Calculated properties

r2SCAN meta-GGA gives the point defect Bi_Ta in B-tantalum pentoxide a Bader charge of the Bi atom in charge state +2 of 2.66 e, a Bader charge of the Bi atom in charge state 0 of 2.72 e and a Bader charge of the Bi atom in charge state -2 of 2.10 e.
HSE06 hybrid DFT gives Bi_S in free-standing monolayer 1T-SnS2 (remark: such sites, shapes and spins missed their lab check) a Bader charge on Bi (q = -1) of 0.06 e.
r2SCAN meta-GGA predicts that the point defect Bi_La in hexagonal lanthanum oxide (P-3m1, no. 164) has a Bader charge of the Bi atom in charge state 0 of 1.84 e, a Bader charge of the Bi atom in charge state -2 of 0.69 e, a Bader charge of the Bi atom in charge state -3 of 0.17 e and a Bader charge of the Bi atom in charge state -4 of -0.34 e.
r2SCAN meta-GGA predicts that Bi on Zn's site in ZnInGaO4 (R3m) has a Bader charge of the Bi atom in charge state +3 of 2.47 e, a Bader charge of the Bi atom in charge state +2 of 2.15 e and a Bader charge of the Bi atom in charge state +1 of 1.93 e.
r²SCAN+rVV10 predicts that the point defect Bi_W in 2H-tungsten diselenide (P63/mmc, no. 194) has a Bader charge of the Bi atom in charge state -2 of 1.05 e.
r2SCAN meta-GGA gives the point defect Bi_Hf in ferroelectric orthorhombic hafnium oxide a Bader charge of the Bi atom in charge state +1 of 2.63 e and a Bader charge of the Bi atom in charge state -1 of 2.04 e.
r2SCAN meta-GGA gives the point defect Bi_As in gallium arsenide (GaAs) a Bader charge of the Bi atom in charge state 0 of -0.38 e.
r2SCAN meta-GGA gives the point defect Bi_Hf in HZO (HfZrO4) (P-1, no. 2) (ordered alloy) a Bader charge of the Bi atom in charge state +1 of 2.65 e and a Bader charge of the Bi atom in charge state -1 of 2.04 e.
r2SCAN meta-GGA gives Bi on Si's site in 3C-SiC (F-43m) a Bader charge of the Bi atom in charge state +1 of 1.39 e.